At the DFT (r2SCAN) level, NiAl₃ (space group R3̄m, no. 166) shows a DOS near E_F (about ±0.4 eV) of 0.312 states/eV per atom.